DFT results

AlAs$_{3}$BGa (Imm2, #44), (100) surface plane, 11.3 Å film by HSE06 => electron affinity (EA) 4.51 eV